Computed values

* P21/c monoclinic Hf₀.₅Zr₀.₅O₂ with 6.25% Al and 6.25% Y cation-site substitution and 3.12% compensating O-site vacancies, zero pressure, one Hf₁₄Zr₁₄Al₂Y₂O₆₂ SQS: GGA-PBEsol (remark: not checked against measurements) energy relative to the polar Pca21 phase -47.1 meV per formula unit
* sphalerite-type GaN with Zn and Ta occupying 8.33% and 4.17% of the cation sublattice, respectively, zero pressure, one Ga₄₂Zn₄Ta₂N₄₈ SQS: r²SCAN (remark: not checked against measurements) energy relative to the wurtzite phase 47.8 meV per formula unit
* amorphous Zr2Al2O7, reaction Al-O + NH3 → Al-NH2 + H-O of one molecule with one Al-O bond, at one 1.78 Å bond picked as typical, with the attacked Al bonded to 5 O, and the leaving O to 2 Al and 1 Zr at angles of 95° and 136° to the bond: rev-vdW-DF2 on r2SCAN+rVV10 geometries (remark: not checked against measurements; a learned potential made the glass; other bonds change too; the search is unsure in glasses with a metal; includes a lasting rearrangement of the glass) energy of the molecule beside the bond before it reacts (relative to the free gas and the empty glass) 2.08 eV
* bare alpha-Fe₂O₃(011̄2), reaction Fe(acac)2* + Hacac(g) → Fe(acac)3* + H* (on O) at a top Fe atom (originally bonded to 5 O), in-plane supercell area: 1.35 nm2: RPBE//r2SCAN+rVV10 (remark: not checked against measurements; a state may be metastable; crowded by its periodic images) reaction energy of the ligand's uptake 0.10 eV
* gas-phase dissociation GeMe(CF3)⁻ → GeMe⁻ + CF3: ωB97M-V//ωB97X-D3(BJ) (remark: not checked against measurements) dissociation energy at 0 K 3.49 eV
* GaAs (F-43m), in biaxial tension in (111), equal strains in the plane, free along its normal: r²SCAN volume change (at 24% biaxial strain) 42.4 %
* nitrogen interstitial at the coincident-site interface joining RuAl(110) to the Si-terminated 3C-SiC(111) face, one solute per 1.64 nm² of interface, lattice-matched at 13:20 surface cells with a 16.1° twist, mismatch strain of 0.8% and -1.3% taken up by SiC: RPBE (remark: the same calculation in r2SCAN missed its lab check; an idealized interface, with no sites tried inside the SiC) Rice-Wang change in the work of separation per solute atom (negative if embrittling) (solute on the RuAl fracture surface) -0.17 eV
* InP (F-43m), under a constant hydrostatic tension of 2 GPa, in tension along [111], other stresses relaxed, stress and strain counted from the hydrostatic state: r²SCAN (remark: on a k-mesh that may miss the band edges) calculated band gap (at 0% tensile strain) 0.83 eV, calculated band gap (at 1% tensile strain) 0.77 eV, calculated band gap (at 2.5% tensile strain) 0.67 eV, calculated band gap (at 5% tensile strain) 0.47 eV, calculated band gap (at 7.5% tensile strain) 0.28 eV, calculated band gap (at 10% tensile strain) 0.00 eV
* amorphous In-Ga-Zn oxide (In:Ga:Zn = 1:3:2), Zn atom (bonded to 4 O; 2.28 Å from the defect) at interstitial H (charge -1; as a hydroxyl; nearest metals Zn at 2.3 Å, Ga at 2.4 Å, Ga at 2.4 Å, In at 2.8 Å and In at 3.2 Å): HSE06 on r2SCAN geometries (remark: such values missed their lab check; a learned potential made the glass; metals trap two of the electrons, and in HSE06 such forms are almost never as stable as charge +1; includes a lasting rearrangement of the glass) quadrupole coupling C_Q of ⁶⁷Zn -27.7 MHz
* bilayer of a-Al₂O₃ on top of a-InGa₃Zn₂O₈, Ga atom (bonded to 4 O at 1.85 to 2.00 Å; 1.8 Å from the defect's centre; 0.8 Å into the amorphous Al2O3 from the interface) at an O vacancy with added 2 H (charge +4; 0.7 Å into the amorphous InGa3Zn2O8 from the interface) in a stack: r2SCAN ΔSCF on HSE06 geometries (remark: atoms' shifts narrowly missed their lab check; one small model of the interface; includes a wider rearrangement of the stack; the passivant doesn't stay bonded at the defect) core-level Ga 2p binding-energy shift (relative to the same atom without the defect) 1.20 eV
* clean (0001) surface of ruthenium, reaction MoO2Cl2 → MoO2Cl* + Cl* at a full inhibitor layer of acetic acid (bound by AcOH → C2H3O2* + ½ H2; 7.6 per nm²), supercell area 1.57 nm², p_gas = 10 Pa: transition-state theory on optB88-vdW//r2SCAN+rVV10 (remark: not checked against measurements; the adsorbed precursor is ionized, so this holds only at about one per cell; the inhibitors move aside, over an unknown barrier; with estimated vibrations) Arrhenius activation energy of the reaction from the adsorbed state (400 °C) 1.65 eV, log10 of the rate constant of the reaction from the adsorbed state in s⁻¹ (400 °C) -0.1, log10 of the forward rate per site in s⁻¹, ignoring the reverse reaction (400 °C) -7.6
* amorphous Ga-Zn oxide (Ga:Zn = 5:1), O atom (neighbours Ga at 1.81 Å (which has 4 O), Ga at 1.82 Å (4 O); 2.23 Å from the defect) at an O vacancy (charge +1; the missing O was bonded to 3 Ga; nearest metals Ga at 1.8 Å, Ga at 1.9 Å, Ga at 2.9 Å, Zn at 3.7 Å and Ga at 3.7 Å): r²SCAN (remark: a learned potential made the glass; this form is never the stable one in HSE06) net s spin on the atom (in its PAW sphere) 0.014 electrons, net p spin on the atom (in its PAW sphere) 0.039 electrons
* polar orthorhombic (Pca21) ZrO2 with Y on 6.25% of the cation sites, Sc on 6.25% of the cation sites and compensating vacancies on 3.12% of the O sites, stress-free, one quasi-random Zr28Y2Sc2O62 cell, uniform polarization reversal with the polar and spacer layers swapping roles: HSE06 on r2SCAN+rVV10 geometries (remark: not checked against measurements; a more distorted form of the stress-free polar phase is lower) switching barrier 20.4 meV per formula unit
* a-InGaZnO₄ (cooling rate 270 K/ps), O atom (bonded to 3 In and 1 Zn; 2.60 Å from the defect) at an O vacancy holding one H (charge +1; as H on metal; the missing O was bonded to 1 In and 2 Zn; nearest metals Zn at 1.8 Å, In at 2.2 Å, Zn at 2.3 Å, In at 2.8 Å and Ga at 3.1 Å): HSE06 on r2SCAN geometries (remark: such values missed their lab check; a learned potential made the glass; includes a lasting rearrangement of the glass) quadrupole coupling C_Q of ¹⁷O 1.93 MHz
* the third transition state in the aqueous cleavage of the Ge-O bond of Ge(OH)3-OGe(OH)3 (a cluster model of GeO2) by NH3, 3 further explicit waters, etchant at 1 mol/L, associative path; at this point: 2 H transfers: B3LYP-D4/C-PCM Ge-O distance (bond to the leaving group) 2.027 Å, magnitude of the imaginary frequency 443 cm-1
* the gas-phase dissociative electron attachment e⁻ + CFCl2Br → CFClBr⁻ + Cl: B2GP-PLYP-D3(BJ)//ωB97X-D3(BJ) (remark: not checked against measurements) thermochemical threshold energy at 0 K 0.96 eV
* β-ZrF₄(100) slab, reaction Zr(hfac)4* → Zr vacancy + Zr(hfac)4(g) at a top Zr atom (originally bonded to 6 F), in-plane supercell area: 1.54 nm2: ωB97M-V//r2SCAN+rVV10 (remark: not checked against measurements; a state may be metastable; crowded by its periodic images) desorption energy of the etch product 1.95 eV
* Si₂W, (2 2 1̄) face, C11b structure, unreconstructed, vicinal to (110), third lowest-energy edge termination in PBEsol at midway chemical potentials, whose least coordinated atom is W with 5 neighbours, with 1 fewer Si atom per period than the crystal and its terraces would have: RPBE on rescaled PBEsol geometries (remark: not checked against measurements) surface energy (chemical potentials midway between the pure elements' limits) 2.44 J/m2
* dissociative electron capture by gaseous CrOF to give CrF⁻ and atomic oxygen: CCSD(T)//ωB97X-D3(BJ) (remark: not checked against measurements; some of this molecule's thresholds have a large triples correction) thermochemical threshold energy at 0 K 4.41 eV
* the aqueous cleavage of the Ga-P bond of GaCl2(H2O)-PH2 (a cluster model of GaP) by HF, 3 further explicit waters, etchant at 1 mol/L, a path on which the metal first binds the new group: ωB97M-V/SMD//B3LYP-D4 (remark: this method missed its lab check; includes the metal's uptake of water; the metal may hold too few waters) Gibbs energy of the reactant complex relative to the separated reactants (25 °C) 7.2 kJ/mol, Gibbs energy of the first transition state relative to the separated reactants (Ga-F forms and H transfer, 25 °C) 23.8 kJ/mol, Gibbs energy of the first intermediate relative to the separated reactants (with the bond whole and a new group other than water on the metal, 25 °C) 4.7 kJ/mol, Gibbs energy of the second transition state relative to the separated reactants (H transfer, 25 °C) 45.3 kJ/mol, Gibbs energy of the second intermediate relative to the separated reactants (with the bond whole and a new group other than water on the metal, 25 °C) -5.9 kJ/mol, Gibbs energy of the product complex relative to the separated reactants (25 °C) -20.2 kJ/mol
* bare Mo(110), O atom (in CO; bonded to C, and to Mo of the surface) of reacted COS (split into CO (on Mo) and S (on Mo)), coverage 0.89 per nm²: r2SCAN+rVV10 (remark: other products may be lower) bond length O-C 1.24 Å, bond length O-Mo (to the surface) 2.29 Å, height above the adsorbate-free surface's top heavy atom 2.2 Å
* hexagonal La2O3 (P-3m1), vacancy of O, charge +1, spin 1/2, on the O site with 6 La at a mean 2.73 Å, about D3d symmetry, nucleus: La with 7 O at 2.35 to 2.75 Å, 3.82 Å from the atom with the most spin, mean of 6 alike: DD-PBE0 on HSE06 geometries net spin on the atom (in its Voronoi cell) 0.001 electrons
* reaction Ru(tmm)(CO)3* → Ru(CH2C(CH)CH2)(CO)3* + H* on Al-terminated RuAl(100) precovered with 1.9 tmm per nm², 1.61 nm² cell, tmm: trimethylenemethane: rev-vdW-DF2 (remark: this method missed its lab check on clean surfaces' barriers; any barrier to entering the layer is left out) energy of the transition state relative to the gas-phase reactant -0.34 eV
* a-Al₂O₃, reaction Al-O + H2O → Al-OH + H-O of one molecule with one Al-O bond, scission of a representative 1.79 Å bond, with 4 O around the attacked aluminum and 3 Al around the leaving oxygen, whose other bonds lie 125° and 134° from it: rev-vdW-DF2 on r2SCAN+rVV10 geometries (remark: barely checked against measurements; a learned potential made the glass; other bonds change too; probably about 0.2 eV too low, to judge by coupled cluster on molecules; the search is unsure in glasses with a metal; the attacked bond doesn't fully break) transition-state energy (relative to the free gas and the empty glass) 2.48 eV